Computed values

compound & case & theory & Wiberg bond order between the central Si and the leaving Sb & intrinsic atomic orbital partial charge on the central silicon atom [e] & leaving-antimony IAO charge [e] & Si-O Wiberg bond order (forming bond) \\
\hline
second transition state in the aqueous cleavage of the Si-Sb bond of SiF3-SbH2 (a cluster model of antimony-doped silicon) by HF & 3 further explicit waters, etchant at 1 mol/L, associative path; at this point: Si-O forms & ωB97M-V/SMD//B3LYP-D4 & 0.89 & 1.66 & 0.07 & 0.10 \\